Compound & Symmetry & System & Method & Result & experimental value \\
\hline
InCrO3 & R3c & start: HSE06 & G₀W₀@HSE06 & E_g (G0W0/HSE06) 3.82 eV; minimum spin-conserving direct band gap (HSE06+G0W0) 4.09 eV; spin splitting of the conduction band edge (HSE06+G0W0) 0.08 eV; valence band edge spin splitting (HSE06+G0W0) 1.34 eV & - \\
CsLiCd3O4 & P2_1/m & - & DFT (r2SCAN) & net magnetization 0.00 μB/atom & - \\
Be2BCN & P6_3/mmc & - & hybrid DFT (HSE06) & net magnetization 0.00 μB/atom & - \\
CsMnFeSe3 & C222_1 & - & DFT (r2SCAN) & V/N 30.0 Å³/atom & - \\
B2 MnZn & Pm-3m & - & DFT (r2SCAN) & largest atom-resolved magnetic moment 3.82 μB; μ_0M_s 0.00 T; absolute DOS spin polarization at E_F 0.0 %; lowest energy among non-FM spin configurations, referenced to FM -27 meV per magnetic atom & Mn0.50Zn0.50 (alloy, β1, CsCl type, Pm-3m): ordered moment 3.4 μB (for Mn, canted, total Mn moment, neutron diffraction) \\
CaScIrO6 & P2_1 & - & r²SCAN+rVV10 & net magnetization 0.00 μB/atom & - \\
AcOCl & R-3m & - & r²SCAN+rVV10 & heat of formation -3.42 eV/atom & - \\
CuCd2GaTe4 & I-42m & - & DFT (r2SCAN) & net magnetization 0.00 μB/atom & - \\
Ag2NiO2 & P-3m1 & - & DFT (r2SCAN) & heat of formation -0.63 eV/atom & - \\
FeScSi2O7 & C2 & - & r²SCAN+U & V/N 11.1 Å³/atom & - \\
SCl8 & P1 & - & HSE06+D3 & V/N 29.2 Å³/atom & - \\
NaCrCl2 & P2/c & - & r²SCAN+rVV10 & largest atom-resolved magnetic moment 3.66 μB; μ_0M_s 0.00 T; lowest energy among non-FM spin configurations, referenced to FM -158 meV per magnetic atom & - \\
Li3Ca4Zn5 & P-6m2 & - & DFT (r2SCAN) & net magnetization 0.00 μB/atom & - \\
FeAlCl6 & R3 & - & r²SCAN+rVV10 & volumetric mass density 2.73 g/cm3; energy above the lowest-energy combination of other phases 0 meV per atom; energy of cohesion 3.57 eV/atom & - \\
K2CoPtF6 & P4/m & - & r²SCAN linear response, Monte Carlo & antiferromagnetic ordering temperature T_N from linear-response exchange parameters 415 K & - \\
AgNO2 & Imm2 & - & G₀W₀@r²SCAN (with r²SCAN's spin-orbit coupling added) & calculated direct bandgap E_g,dir (G0W0 with SOC) 4.06 eV; calculated difference between the direct and fundamental band gaps (G0W0+SOC) 0.51 eV & - \\